wurtzite magnesium sulfide by WC => elastic stiffness constant C33 68.92 GPa, elastic stiffness constant C44 17.74 GPa, polycrystalline Poisson's ratio ν (Hill average) 0.363, longitudinal acoustic velocity (polycrystalline average) 6.200 km/s, speed of sound (shear waves, polycrystal) 2.876 km/s, elastic Debye temperature θD 338.3 K